With MACE-MPA-0 (machine-learned potential), we obtain for tetragonal Mg5Y3 (I4/mmm) a lowest zone-centre optic mode frequency (negative when imaginary) of 81.33 cm-1.